Simulation summary

Rb2PbO3 (Cmcm), uniaxially strained by +1.6% along [100], zero transverse strain / DFT-PBEsol / average nearest-neighbor distance 2.324 angstrom / minimum first-shell coordination distance d_min of Pb 2.034 angstrom / maximum first-shell Pb–neighbour separation r_max 2.195 angstrom
gamma-TiCu (P4/nmm), at a pressure of 6 GPa / DFT-r2SCAN / density of states N(E) averaged over approximately E_F ± 0.2 eV 0.559 states/eV per atom / average Fermi velocity 4.094 10⁵ m/s
ZnMgBr2I2 (Pmm2) / vdW-DF-cx (remark: doubtful) / reciprocal of the direction-averaged inverse hole effective mass 1.105 m_0
LiTl2InF6 (Fm-3m), -1% [001] uniaxial strain / PET-OMAD-S (machine-learned potential) / energy relative to the unstrained structure 0.139 meV atom⁻¹ / uniaxial stress (tension positive) -0.316 GPa
Bi4PO4I (C2/m), +1% (010) biaxial strain / DFT-PBEsol (remark: doubtful: the gap is so narrow that the bands may be inverted) / conduction-band effective mass 0.14 m_0
B1 CdS / DFT-r2SCAN / E − E_WZ 83.23 meV atom⁻¹
MnFe5Sn2Ge2 (Cm) / MACE-MPA-0 (machine-learned potential) / bulk modulus K 82 GPa
Al13Os4 (C2/m), strained +2.4% in shear between [001] and [010] / DFT-PBEsol / density of states N(E) averaged over approximately E_F ± 0.4 eV 0.250 states/eV per atom / energy relative to the unstrained structure 2.560 meV atom⁻¹ / shear stress σ_s 2.249 GPa
Re4Co3B4 (P4/mbm) / DFT-PBE / formation energy from the elements -0.24 eV atom⁻¹
Zr2NbCN2 (Pm) / LAK (remark: doubtful: it includes the strain energy of another functional's geometry) / formation energy from the elements -0.99 eV atom⁻¹
wurtzite SiC, uniaxially strained by -2.25% along [11-20], zero transverse strain / rev-vdW-DF2 / reciprocal of the direction-averaged inverse hole effective mass 0.696 m_0 / energy relative to the unstrained structure 8.560 meV atom⁻¹ / uniaxial stress (tension positive) -11.89 GPa; vs expt.: unstrained SiC (phase not stated): hole mass 1 m_e (mean value)
YAlO3 (R-3c), +1.5% biaxial strain in the (0001) plane / DFT-PBE / a 5.385 angstrom / unit-cell edge length c 12.66 angstrom / mass density 5.135 g/cm^3 / average nearest-neighbor distance 1.994 angstrom / minimum first-shell coordination distance d_min of Y 2.264 angstrom / maximum first-shell Y–neighbour separation r_max 2.264 angstrom; vs expt.: unstrained YAlO3 (perovskite, Pnma): density 5.37 g/cm³ (single crystal)
GaSbSe3, nanosheet / RPBE (remark: doubtful) / ionization potential (IP) 5.09 eV
RbMg4ScAs4 (P2/m) / DFT-PBEsol / formation energy from the elements -0.67 eV atom⁻¹
TaNbS2Se2 (P-6m2), on the lattice of TaReS2Se2 / PBE+D3(BJ) / average nearest-neighbor distance 2.522 angstrom / avg. NN distance at the Nb site (6 neighbors) 2.468 angstrom
Ga4Al4NP7 (Cm) / PBE+D3(BJ) / formation energy from the elements -0.48 eV atom⁻¹